[Hg(C₅H₇O₂)(H₂O)₃]⁺ dissolved in water, roughly seesaw, singlet, ligand bound by 1 C; ligand, in any protonation state: acetylacetonate by ωB97M-V/SMD//B3LYP-D4 with no outer waters => Hg IAO atomic charge 1.32 e, intrinsic atomic orbital charge on the acetylacetonate ligand -0.52 e, average IAO charge per water ligand 0.07 e, net atomic charge of the most positive H from IAO population analysis 0.448 e
[Hg(C₂H₃O₂)₂(H₂O)₂](aq), distorted seesaw, singlet, ligand bound by 2 carboxyl O; ligand, in any protonation state: acetate by ωB97M-V/SMD//B3LYP-D4 with no outer waters => Hg IAO atomic charge 1.39 e, mean intrinsic atomic orbital charge per acetate ligand -0.69 e, average IAO charge per water ligand -0.01 e, net atomic charge of the most positive H from IAO population analysis 0.422 e